According to HSE06 hybrid DFT, Na4Np3PuS8 (space group R-3m, #166) has a computed energy gap of 1.33 eV.